Simulation summary

Mo3MnB3 in Cmcm, orthorhombic
functional: DFT (r2SCAN)
avg. Bader charge (Mo): 0.73 e
avg. Bader charge (Mn): 0.33 e
avg. Bader charge (B): -0.84 e

FrS2AtO8 in C2/m
functional: DFT (r2SCAN)
avg. Bader charge (Fr): 0.95 e
avg. Bader charge (S): 4.01 e
avg. Bader charge (At): 1.87 e
avg. Bader charge (O): -1.36 e

AgSnTeO6 in C2/c, monoclinic
functional: DFT (r2SCAN)
avg. Bader charge (Ag): 1.14 e
avg. Bader charge (Sn): 2.58 e
avg. Bader charge (Te): 3.39 e
avg. Bader charge (O): -1.19 e

TlUSe2Cl in P21/m, monoclinic
functional: r²SCAN+rVV10
avg. Bader charge (Tl): 0.65 e
avg. Bader charge (U): 2.05 e
avg. Bader charge (Se): -1.02 e
avg. Bader charge (Cl): -0.66 e

Zr2Ir3Ge in R-3m, rhombohedral
functional: DFT (r2SCAN)
avg. Bader charge (Zr): 1.68 e
avg. Bader charge (Ir): -1.21 e
avg. Bader charge (Ge): 0.25 e

AuSbTeO6 in P-31c, trigonal
functional: DFT (r2SCAN)
avg. Bader charge (Au): 0.74 e
avg. Bader charge (Sb): 3.00 e
avg. Bader charge (Te): 3.31 e
avg. Bader charge (O): -1.18 e

Ag2Ga3 in Fdd2, orthorhombic
functional: DFT (r2SCAN)
avg. Bader charge (Ag): -0.23 e
avg. Bader charge (Ga): 0.15 e

SrRh2Al3 in Cmcm, orthorhombic
functional: DFT (r2SCAN)
avg. Bader charge (Sr): 1.34 e
avg. Bader charge (Rh): -2.72 e
avg. Bader charge (Al): 1.37 e

Ti3NbV8 in R3m
functional: DFT (r2SCAN)
avg. Bader charge (Ti): 1.10 e
avg. Bader charge (Nb): 0.16 e
avg. Bader charge (V): -0.43 e

Sc4PdPt2Au in R-3m, rhombohedral
functional: DFT (r2SCAN)
avg. Bader charge (Sc): 1.66 e
avg. Bader charge (Pd): -1.29 e
avg. Bader charge (Pt): -1.92 e
avg. Bader charge (Au): -1.51 e

Y2W2O7(TeO3)2 in P-1, triclinic
functional: DFT (r2SCAN)
avg. Bader charge (Y): 2.35 e
avg. Bader charge (W): 3.07 e
avg. Bader charge (Te): 2.40 e
avg. Bader charge (O): -1.20 e

Ba5CaTe6 in C2/m, monoclinic
functional: r²SCAN+rVV10
avg. Bader charge (Ba): 1.41 e
avg. Bader charge (Ca): 1.51 e
avg. Bader charge (Te): -1.42 e

Sm2Fe2O3Se2 in I4/mmm, tetragonal
functional: DFT (r2SCAN)
avg. Bader charge (Sm): 2.12 e
avg. Bader charge (Fe): 1.14 e
avg. Bader charge (O): -1.37 e
avg. Bader charge (Se): -1.21 e

NiPtO4 in Cmmm, orthorhombic
functional: r²SCAN+U
avg. Bader charge (Ni): 1.48 e
avg. Bader charge (Pt): 1.95 e
avg. Bader charge (O): -0.86 e

Pb5SnCl12 in C2/m
functional: r²SCAN+rVV10
avg. Bader charge (Pb): 1.35 e
avg. Bader charge (Sn): 1.36 e
avg. Bader charge (Cl): -0.67 e

CsAg2LaBr6 in C2/m, monoclinic
functional: r²SCAN+rVV10
avg. Bader charge (Cs): 0.88 e
avg. Bader charge (Ag): 0.45 e
avg. Bader charge (La): 2.00 e
avg. Bader charge (Br): -0.63 e